TiCuAl2 in R3m / PET-OMat-S (machine-learned potential) / G_VRH 37.83 GPa / Hill Young's modulus EH 100.9 GPa / C11 140.5 GPa / C12 98.49 GPa / C13 48.00 GPa / C33 246.1 GPa
AuAg in P4/mmm / CHGNet 0.3.0 (machine-learned potential) (remark: without LO-TO splitting) / top zone-centre optical mode 103 cm⁻¹
W7Nb in P-4m2, +0.8% uniaxial strain along [100] / DFT-PBEsol / V/N 16 Å^3/atom
AuNiSn2 in P-6m2 / DFT-PBE / V/N 20 Å^3/atom
KLaTi2O6 in Pmm2 / SevenNet-0 (machine-learned potential) / G_VRH 68.44 GPa / Hill Young's modulus EH 170.7 GPa / ν_VRH 0.247 / longitudinal wave velocity of the polycrystalline aggregate 6.404 km s⁻¹ / polycrystalline transverse sound velocity 3.713 km s⁻¹ / Debye temperature ΘD from the average sound velocity 530.5 K
rock-salt TiN in Fm-3m / DFT-PBEsol / electronic density of states near the Fermi level (within about 0.2 eV) 0.406 states/eV per atom / Fermi velocity averaged over the Fermi surface 7.276 10⁵ m/s
Mg2ZnCl6 in C2/m, +2% biaxial strain in the (100) plane, other dimensions held / PBE+D3(BJ) / static relative permittivity 7
Y2ScAlO6 in I4/m, pressurized to 4 GPa / DFT-r2SCAN / V/N 11 Å^3/atom